Simulation summary

Formula; Symmetry; Case; Method; Remark; Surface energy [J/m^2]; measured
HfZr; P-6m2; (11-20) surface, 6.3 Å film; GGA-PBE; doubtful: it includes the strain energy of another functional's geometry; 1.8; -
(001) CoFe surface; Imma; 7.9 Å thick layer; GGA-PBEsol; -; 2.6; -
VGe2Sb; R3m; (11-20) surface, 5.5 Å film; GGA-PBEsol; -; 0.7; -
(11-20) ordered ZnS0.5Se0.5 surface; R3m; 7.8 Å thick layer; GGA-PBE; doubtful: it includes the strain energy of another functional's geometry; 0.3; -
(001) fcc Ir surface; Fm-3m; 11.5 Å thick layer; MEAM (force field); -; 2.9; -
B2 CoAl; Pm-3m; (110) surface, 9.9 Å film; GGA-PBE; doubtful: it includes the strain energy of another functional's geometry; 2.1; -
(11-20) B2NP surface; P3m1; 8.6 Å thick layer; r²SCAN; doubtful: it includes the strain energy of another functional's geometry; -0.1; -
InGa2Al2As5; R3m; (11-20) surface, 8.1 Å film; GGA-PBEsol; -; 0.7; -
InGaSb2; P3m1; (11-20) surface, 6.7 Å film; GGA-PBE; doubtful: it includes the strain energy of another functional's geometry; 0.3; -
(11-20) C3TaTiW surface; P3m1; 7.7 Å thick layer; MACE-MPA-0 (machine-learned potential); -; 2.7; -
(110) CuAu-type InMg surface; -; 18.3 Å thick layer; WC; doubtful: it includes the strain energy of another functional's geometry; 0.7; -
(311) bcc W surface; -; 3.8 Å thick layer; GGA-PBE; -; 3.5; W (bcc, Im-3m): mean surface energy 2.8 J/m²
(010) ordered Zr0.5Ti0.5Si surface; Pmn2_1; 20.1 Å thick layer; MACE-MPA-0 (machine-learned potential); -; 2.2; -
(11-20) AgClGaSb surface; R3m; 8.7 Å thick layer; rSCAN; doubtful: it includes the strain energy of another functional's geometry; 0.3; -
(110) Cl4I2Li3Na3 surface; P2/m; 10.4 Å thick layer; GGA-PBEsol; -; 0.3; -
NbWGeSi3; Amm2; (010) surface, 4.6 Å film; GGA-PBEsol; -; 2.2; -
monoclinic HfO2; P21/c; (010) surface, 10.3 Å film; SevenNet-l3i5+D3(BJ) (machine-learned potential); doubtful: the cell's symmetry or starting geometry may have kept it from a lower structure; 2.6; -
(11-20) ordered Ga0.75Al0.25Sb surface; P3m1; 10.8 Å thick layer; GGA-PBEsol; -; 0.5; -
(010) ordered Ga0.6Al0.4P surface; Cm; 7.7 Å thick layer; GGA-PBE; doubtful: it includes the strain energy of another functional's geometry; 0.8; -
VCoCuAl; P4mm; (110) surface, 3.9 Å film; SevenNet-l3i5 (machine-learned potential); -; 2.0; -
(010) AuPdSn8 surface; C222; 17.4 Å thick layer; SevenNet-0 (machine-learned potential); -; 0.2; -
Ta3B4; Immm; (010) surface, 6.5 Å film; GGA-PBE; doubtful: it includes the strain energy of another functional's geometry; 3.7; -
CuBiOTe; P4/nmm; (100) surface, 6.0 Å film; r²SCAN; doubtful: it includes the strain energy of another functional's geometry; 0.5; -
Ga3P2As; Imm2; (010) surface, 5.9 Å film; PET-OMat-S (machine-learned potential); -; 0.8; -
HfTiO4; P21/m; (010) surface, 7.3 Å film; MACE-MPA-0 (machine-learned potential); -; 0.5; -
(010) MnP-type GeNi surface; -; 5.2 Å thick layer; SevenNet-l3i5 (machine-learned potential); -; 1.2; -
(100) CuF4In surface; C2/m; 13.7 Å thick layer; PBE+D4; doubtful: it includes the strain energy of another functional's geometry; 0.8; -
(010) β-Ag2Te surface; P2_1/c; 6.8 Å thick layer; GGA-PBE; -; 0.1; -
(100) As2W surface; C2/m; 7.9 Å thick layer; MACE-MPA-0 (machine-learned potential); -; 1.3; -
Au3Cd2; C2/m; (001) surface, 9.5 Å film; PBEsol+D3(BJ); doubtful: it includes the strain energy of another functional's geometry; 1.7; -
(100) ordered Ge0.5Si0.5O2 surface; P-42_1m; 8.7 Å thick layer; r²SCAN; doubtful: it includes the strain energy of another functional's geometry; 1.3; -
(10-10) LaNiZn surface; P-62m; 18.5 Å thick layer; GGA-PBEsol; -; 1.3; -